First-principles data

| crystal | system | theory | remark | bond length F-Cl [Å] | hydrogen-bond length from H to its acceptor (accepted from O) [Å] | height above the adsorbate-free surface's top heavy atom [Å] |
|---|---|---|---|---|---|---|
| Si(100)-(2×1), with one OH and one H on each dimer, and every OH on the same side of the row | F atom (in a molecule with no bond to the surface; bonded to Cl; accepting an H bond from O; one of 2 alike) of intact adsorbed ClF3, coverage 0.85 per nm² | r²SCAN+rVV10 | the surface is metastable, as it has a lower form; at best metastable, as a reacted form is lower | 1.83 | 1.87 | 0.9 |